DFT results

Ge2SSe (P3m1, No. 156), neutral antisite sulfur on the selenium sublattice (site 1 of 3), 48-atom cell, from the pure elements
functional: MACE-MPA-0 (machine-learned potential)
formation enthalpy: -0.01 eV

CGeSi2 (Pmc21, No. 26), neutral silicon vacancy (site 4 of 4), 32-atom cell, from the pure elements
functional: r2SCAN+SOC
remark: doubtful: it includes the strain energy of another functional's geometry
formation enthalpy: 1.93 eV

CuPS (Pnma, No. 62), neutral copper interstitial, 24-atom cell, from the pure elements
functional: DFT (LDA)
remark: doubtful: it includes the strain energy of another functional's geometry
formation enthalpy: 1.33 eV

Hf5Ga6 (Cmmm), neutral Hf vacancy (site 2 of 3), 44-atom cell, Hf-rich
functional: DFT-PBEsol
formation enthalpy: 3.28 eV